Simulation summary

## amorphous InGaZnO4 (cooled at 270 K/ps), O atom (bonded to 1 In and 2 Zn; 3.46 Å from the defect) at an O vacancy (charge 0; the missing O was bonded to 1 In, 1 Ga and 2 Zn; nearest metals Ga at 1.7 Å, In at 1.8 Å, Zn at 2.5 Å, Zn at 2.6 Å and Ga at 3.4 Å)
r2SCAN results
remark: such values missed their lab check; a learned potential made the glass
NQCC C_Q for ¹⁷O: 4.81 MHz
asymmetry parameter η of the electric field gradient tensor: 0.47